[GGA-PBEsol] intermetallic BaSrCuGa (space group No. 160): elastic constant C13 = 8.62 GPa, elastic constant C33 = 20.03 GPa, elastic constant C44 = 3.35 GPa, Drude plasma energy (mean over directions) = 2.438 eV, Drude plasma energy (in the basal plane) = 2.556 eV, resistivity times mean free path, ρλ (mean over directions) = 32.34 10⁻¹⁶ Ω m²
[HSE] titanium germanide Ti₃Ge (space group No. 139): elastic constant C13 = 75.73 GPa, elastic constant C33 = 257.4 GPa, elastic constant C44 = 101.2 GPa, Poisson's ratio (Hill average) = 0.270
[GGA-PBEsol] ordered AlP₀.₂Sb₀.₈ (space group No. 82): elastic constant C13 = 44.61 GPa, elastic constant C33 = 88.41 GPa, elastic constant C44 = 40.46 GPa, Poisson's ratio (Hill average) = 0.273, Vickers hardness (empirical estimate) = 4.769 GPa, longitudinal speed of sound in a polycrystal = 5.035 km/s
[GGA-PBEsol] intermetallic ZrPdCu (space group No. 107): elastic constant C13 = 117.1 GPa, elastic constant C33 = 291.5 GPa, elastic constant C44 = 58.90 GPa, Drude plasma energy (mean over directions) = 4.210 eV, Drude plasma energy (in the basal plane) = 4.463 eV, Drude plasma energy (along c) = 3.652 eV
[GGA-PBEsol] ordered Hg₀.₁₂₅Zn₀.₈₇₅Te (space group No. 156): elastic constant C13 = 28.86 GPa, elastic constant C33 = 92.00 GPa, elastic constant C44 = 19.19 GPa, Poisson's ratio (Hill average) = 0.302, longitudinal speed of sound in a polycrystal = 3.593 km/s, transverse speed of sound in a polycrystal = 1.913 km/s
[GGA-PBEsol] MgZn₂S₂Se (space group No. 119): elastic constant C13 = 56.36 GPa, elastic constant C33 = 88.11 GPa, elastic constant C44 = 34.85 GPa, Poisson's ratio (Hill average) = 0.330, longitudinal speed of sound in a polycrystal = 5.111 km/s, transverse speed of sound in a polycrystal = 2.573 km/s
[GGA-PBEsol] beryllium magnesium selenide BeMg₄Se₅ (space group No. 82): elastic constant C13 = 44.95 GPa, elastic constant C33 = 69.67 GPa, elastic constant C44 = 26.63 GPa, Poisson's ratio (Hill average) = 0.337, longitudinal speed of sound in a polycrystal = 4.754 km/s, transverse speed of sound in a polycrystal = 2.356 km/s
[GGA-PBEsol] intermetallic WNi₂Ag (space group No. 123): elastic constant C13 = 162.0 GPa, elastic constant C33 = 247.9 GPa, elastic constant C44 = 105.6 GPa, Drude plasma energy (mean over directions) = 5.722 eV, Drude plasma energy (in the basal plane) = 5.958 eV, Drude plasma energy (along c) = 5.219 eV
[GGA-PBEsol] beryllium cadmium selenide BeCd₂Se₃ (space group No. 156): elastic constant C13 = 41.27 GPa, elastic constant C33 = 117.0 GPa, elastic constant C44 = 16.72 GPa, Poisson's ratio (Hill average) = 0.350, longitudinal speed of sound in a polycrystal = 3.877 km/s, transverse speed of sound in a polycrystal = 1.863 km/s
[GGA-PBEsol] lithium copper aluminum telluride LiCuAl₂Te₄ (space group No. 82): elastic constant C13 = 34.95 GPa, elastic constant C33 = 59.75 GPa, elastic constant C44 = 23.58 GPa, Poisson's ratio (Hill average) = 0.312, longitudinal speed of sound in a polycrystal = 3.765 km/s, transverse speed of sound in a polycrystal = 1.968 km/s
[HSE] Y2AuCu (space group P4/mmm): elastic constant C13 = 54.89 GPa, elastic constant C33 = 129.7 GPa, elastic constant C44 = 37.96 GPa, Poisson's ratio (Hill average) = 0.302, longitudinal speed of sound in a polycrystal = 3.953 km/s, transverse speed of sound in a polycrystal = 2.104 km/s
[GGA-PBEsol] Sc₂AsSe (space group No. 123): elastic constant C13 = 26.64 GPa, elastic constant C33 = 229.4 GPa, elastic constant C44 = 42.11 GPa, Drude plasma energy (mean over directions) = 4.702 eV, Drude plasma energy (in the basal plane) = 4.655 eV, Drude plasma energy (along c) = 4.794 eV
[BEEF-vdW] GaB₂P₂Sb (space group No. 156): elastic constant C13 = 36.24 GPa, elastic constant C33 = 247.3 GPa, elastic constant C44 = 71.72 GPa, Poisson's ratio (Hill average) = 0.187, Vickers hardness (empirical estimate) = 11.77 GPa, longitudinal speed of sound in a polycrystal = 6.731 km/s
[r²SCAN] SrAl₂S₄ (strontium thioaluminate) (space group No. 97): elastic constant C13 = 19.81 GPa, elastic constant C33 = 130.1 GPa, elastic constant C44 = 26.26 GPa, Poisson's ratio (Hill average) = 0.238, longitudinal speed of sound in a polycrystal = 5.227 km/s, transverse speed of sound in a polycrystal = 3.067 km/s
[GGA-PBEsol] Zr2Sn (space group I4/mmm): elastic constant C13 = 83.00 GPa, elastic constant C33 = 141.5 GPa, elastic constant C44 = 73.63 GPa, Poisson's ratio (Hill average) = 0.315
[HSE] scandium indium aluminum nitride Sc₂InAl₂N₅ (space group No. 160): elastic constant C13 = 93.97 GPa, elastic constant C33 = 512.7 GPa, elastic constant C44 = 138.5 GPa, Poisson's ratio (Hill average) = 0.233, longitudinal speed of sound in a polycrystal = 9.012 km/s, transverse speed of sound in a polycrystal = 5.317 km/s
[GGA-PBEsol] Al3PAsSb (space group P3m1): elastic constant C13 = 36.55 GPa, elastic constant C33 = 135.0 GPa, elastic constant C44 = 31.63 GPa, Poisson's ratio (Hill average) = 0.272, Vickers hardness (empirical estimate) = 5.512 GPa, longitudinal speed of sound in a polycrystal = 5.718 km/s
[HSE] niobium ruthenium germanide NbRuGe (space group No. 187): elastic constant C13 = 96.39 GPa, elastic constant C33 = 424.6 GPa, elastic constant C44 = 72.03 GPa, Poisson's ratio (Hill average) = 0.315, longitudinal speed of sound in a polycrystal = 6.142 km/s, transverse speed of sound in a polycrystal = 3.193 km/s
[GGA-PBEsol] intermetallic Be₂Nb (space group No. 191): elastic constant C13 = 128.3 GPa, elastic constant C33 = 284.1 GPa, elastic constant C44 = 181.2 GPa, Drude plasma energy (mean over directions) = 4.721 eV, Drude plasma energy (in the basal plane) = 3.254 eV, Drude plasma energy (along c) = 6.760 eV
[DFT-LDA] Al₂SiTe (space group No. 122): elastic constant C13 = 44.76 GPa, elastic constant C33 = 90.43 GPa, elastic constant C44 = 38.42 GPa, Poisson's ratio (Hill average) = 0.280, longitudinal speed of sound in a polycrystal = 5.421 km/s, transverse speed of sound in a polycrystal = 2.995 km/s
[r²SCAN] magnesium molybdenum chloride MgMoCl₆ (space group No. 148): elastic constant C13 = 20.58 GPa, elastic constant C33 = 70.05 GPa, elastic constant C44 = 25.97 GPa, largest spin moment on one atom = 1.546 μB, Poisson's ratio (Hill average) = 0.211, longitudinal speed of sound in a polycrystal = 4.403 km/s
[GGA-PBEsol] gallium aluminum nitride Ga₆AlN₇ (space group No. 160): elastic constant C13 = 86.86 GPa, elastic constant C33 = 396.8 GPa, elastic constant C44 = 92.65 GPa, Poisson's ratio (Hill average) = 0.263, Vickers hardness (empirical estimate) = 16.20 GPa, longitudinal speed of sound in a polycrystal = 7.627 km/s
[HSE] intermetallic HfPt₂Cu (space group No. 139): elastic constant C13 = 171.3 GPa, elastic constant C33 = 319.6 GPa, elastic constant C44 = 105.6 GPa, Poisson's ratio (Hill average) = 0.321, longitudinal speed of sound in a polycrystal = 4.378 km/s, transverse speed of sound in a polycrystal = 2.250 km/s
[GGA-PBEsol] InAl₂P₂As (space group No. 119): elastic constant C13 = 57.74 GPa, elastic constant C33 = 108.6 GPa, elastic constant C44 = 50.62 GPa, Poisson's ratio (Hill average) = 0.280, Vickers hardness (empirical estimate) = 5.863 GPa, longitudinal speed of sound in a polycrystal = 5.846 km/s